Computed values

[GGA-PBEsol] Pb2CdSnS4 [R3m], on the lattice of Pb2CdSnSe4: mean distance between the sulfur site and the 6 closest atoms = 2.986 angstrom